Simulation summary

compound & system & theory & remark & Nd dopant solution energy vs. hexagonal Nd₂O₃ taken in and monoclinic HfO₂ expelled [eV per Nd] & absolute value of the change in the vacuum potential jump on dopant incorporation [eV] \\
\hline
a free-standing (100) film of 6 cation layers cut from polar orthorhombic (Pca21) HfO2 & polar axis c, 1×2 cell, bare, doped with 2 Nd for Hf and 1 O vacancy per 51 Å² cell, dopants in the middle layers & r2SCAN+rVV10 & not checked against measurements; the doped film is only metastable; includes a rearrangement of a face & 0.900 & 0.77 \\